Simulation summary

Q: What does HISS+SOC give for a neutral carbon monovacancy in VW<sub>3</sub>CN<sub>3</sub> [P3m1, trigonal] (32 atoms per supercell)?
A: The electronic density of states near the Fermi level (within about 0.4 eV) is 0.314 states/eV per atom.

Q: What does PBEsol give for Ga3Al2As3Sb2 [Imm2]?
A: The calculated largest eigenvalue gap in the neighborhood of the Fermi level is 0.296 eV and the calculated occupied-unoccupied gap is 0.296 eV.

Task: estimate the r²SCAN+SOC result for a neutral rhodium monovacancy in Sr<sub>6</sub>RhPt [P-31c, trigonal] (32-atom cell, μ<sub>i</sub> = μ<sub>i</sub>(pure element)) (remark: doubtful: it includes the strain energy of another functional's geometry).
Answer: E<sub>form</sub> 0.60 eV

Q: What does MACE-MPA-0 (machine-learned potential) give for an iron substitutional in 2H-silver (1-in-36 replacement)?
A: The ΔE<sub>sub</sub> is 1.39 eV.

Task: estimate the r²SCAN+SOC result for La<sub>8</sub>Pt<sub>4</sub>Pd<sub>12</sub>Al<sub>15</sub>Ni [I-4m2, tetragonal].
Answer: electronic density of states near the Fermi level (within about 0.4 eV) 0.676 states/eV per atom

Q: What does r²SCAN give for Fe5AgGe2 [R3m] (close pair) (remark: doubtful)?
A: The E<sub>int</sub> of the pair (< 0 for attraction) is 0.359 eV.

Task: estimate the HISS result for the (11-20) surface of NiAgCu<sub>2</sub> [R3m, rhombohedral] (film 6.6 angstroms in thickness).
Answer: magnetization M 0.25 Bohr magnetons per atom

Task: estimate the HSE06 result for ordered CaRu<sub>2</sub>BSn<sub>0.5</sub>Si<sub>1.5</sub> [I4mm, tetragonal].
Answer: formation energy -0.59 eV/atom

Q: What does HSE06 give for CaGe<sub>2</sub>O<sub>5</sub> [Pbam, orthorhombic]?
A: The calculated largest eigenvalue gap in the neighborhood of the Fermi level is 4.881 eV and the calculated occupied-unoccupied gap is 4.881 eV.

Q: What does optB86b-vdW give for the (110) surface of BeCdO2 [I-42d] (8.2 Å film)?
A: The conduction band minimum below the vacuum level is 4.31 eV.

Q: What does optB88-vdW give for the (010) surface of Sr<sub>2</sub>ZnGeN [P2<sub>1</sub>/m, monoclinic] (film 5.6 angstroms in thickness) (remark: doubtful: it includes the strain energy of another functional's geometry)?
A: The surface energy γ is 0.99 J/m².

Task: estimate the MS-B86bl result for MgYPd<sub>5</sub>P<sub>2</sub> [P4/mmm, tetragonal].
Answer: electronic density of states near the Fermi level (within about 0.4 eV) 0.269 states/eV per atom